Simulation summary

Pu₂N₂Se [#164] | r²SCAN | net magnetic moment: 1.6 μB/atom
Ca-La-Zn compound Ca₂La₃Zn₃ [#71] | r²SCAN | net magnetic moment: 0.0 μB/atom